{"compound": "PdTe3Se2", "space_group": "P-3m1", "method": "r2SCAN+rVV10, from the optical spectrum", "plasma energy of the free electrons [eV]": 1.64}
{"compound": "MgAg4", "space_group": "I4/m", "method": "r2SCAN", "magnetic moment [μB/atom]": 0.00}
{"compound": "AgHfF5", "space_group": "I-4", "system": "gap: HSE06, wavelength: 589, thickness: 500", "method": "an independent-particle absorption spectrum (PBEsol, shifted to HSE06's gap)", "Abbe number": 61.0}
{"compound": "GeNbS2", "space_group": "P63/mmc", "system": "wavelength: 633, thickness: 10", "method": "PBE", "least plasma energy over polarisations [eV]": 2.23, "reflectance at 633 nm [%]": 46, "plasmonic quality −ε1/ε2 at 633 nm": 0.00, "lightness L*": 71, "redness a*": 4, "yellowness b*": -1}
{"compound": "Ti2InN", "space_group": "P63/mmc", "method": "PBEsol with the coupling to phonons", "Sommerfeld coefficient γ [mJ/(mol K²)]": 7.19}
{"compound": "Ag2Pb3Bi", "space_group": "Fmm2", "method": "isotropic Eliashberg theory in PBEsol", "superconducting temperature by isotropic Eliashberg theory [K]": 2.5}
{"compound": "AcRhH3", "space_group": "Pm-3m", "method": "linear response in PBEsol", "electron-phonon coupling λ": 0.60}
{"compound": "Ca2PtIn", "space_group": "Fm-3m", "method": "r2SCAN", "formation energy [eV/atom]": -0.65}